Simulation summary

compound & symmetry & case & functional & remark & result \\
\hline
cuspidine-type Ga$_2$Pr$_4$O$_9$ & - & $\mathrm{Pr_{i}}$ defect & DD-RSH-CAM & further charges may be stable; 4f levels left out & E(1+/3+) - E$_{VBM}$ 5.22 eV; E$_{CBM}$ - E(1+/3+) 1.44 eV \\
beta-SiC & - & ($\mathrm{B_{Si}}$–$\mathrm{B_{C}}$) defect complex & r2SCAN meta-GGA & - & E(0/1+) - E$_{VBM}$ -0.08 eV; E(1−/0) - E$_{VBM}$ 1.08 eV; E(2−/1−) - E$_{VBM}$ 1.49 eV \\
CaRuO3 & Pnma & dilute Si solute & r2SCAN meta-GGA & it replaces Ru & dissolution energy at saturation 1.73 eV; volume change ΔV -9.1 Å³ per solute atom \\
Ba$_3$SiI$_2$(001) surface & Fddd & outermost layer a half-occupied layer of Ba, subsurface I, from the bulk band edges & r2SCAN+rVV10 & - & ionization potential 2.25 eV \\
2H-WS$_2$ & P6$_3$/mmc & ($\mathrm{Re_{W}}$–$\mathrm{C_{S}}$) defect complex & HSE06 hybrid DFT & the donor level of Re_W is probably too deep & association energy ($\mathrm{C_{S}}^{1-}$ + $\mathrm{Re_{W}}^{1+}$ → ($\mathrm{C_{S}}$-$\mathrm{Re_{W}}$)$^{0}$, isolated defects minus complex) 0.73 eV; association energy ($\mathrm{C_{S}}^{1-}$ + $\mathrm{Re_{W}}^{0}$ → ($\mathrm{C_{S}}$-$\mathrm{Re_{W}}$)$^{1-}$, isolated defects minus complex) 0.88 eV \\
strontium calcium iridium oxide SrCa$_3$IrO$_6$ & C2 & (110) facet, outermost layer Sr, subsurface O, from the bulk band edges & HSE06 hybrid DFT & - & ionization potential 3.70 eV \\
La4IrSe2S & P2/m & (100) surface, ending in La over La and IrSe and, on the other side, ending in SeS over La & r2SCAN+rVV10 & - & mean E$_{surf}$ 1.36 J m⁻²; mean tensile surface stress τ (in-plane average) -0.4 N/m \\
cubic Cs₃TbF₆ & Fm-3m, cubic & (100)-oriented surface, outermost layer half a layer of Cs, subsurface F & r2SCAN meta-GGA & - & energy of filled surface states above the top of the valence band 0.18 eV; average surface stress (f$_{xx}$ + f$_{yy}$)/2 (positive in tension) 0.0 N/m \\